We ran r²SCAN+rVV10 on YPt₃(110)/In₆S₇(100) (remark: this method failed a lab check: work of separation) and found that its work of separation (WoS) is 2.48 J m⁻².
We ran dielectric-dependent PBE0 on amorphous B0.8Si0.2O1.6 on monolayer MoS2 (remark: a learned potential made the glass; this method failed its lab check) and found that its theoretical band gap of the dielectric is 10.383 eV.
We ran HSE06 on interfacial Y_Ni in NiSi(001)/Si(001) (incorporated dose: 1.12x10^14 at/cm2) (remark: another sort of site lies lower; an idealized interface; the same calculation in r2SCAN failed its lab check) and found that its ΔSBH for electrons (doped − undoped) is -0.28 eV.
When Mo2C on BP(110) is calculated with r²SCAN with HSE06 band edges (remark: this method failed a lab check: a barrier's change between two contacts on one III–V crystal; this method failed a lab check: a barrier's change between two nitrides or other such compounds on Si or Ge), the Schottky barrier Φn is 0.98 eV and the Schottky barrier Φp is 0.96 eV.